Computed values

An atomically thin sheet of Sn2GeSi3P6 was studied in DFT (PBEsol), where its mixing energy relative to isostructural GeSiP2 and SnSiP2 sheets equals 5.967 meV atom⁻¹.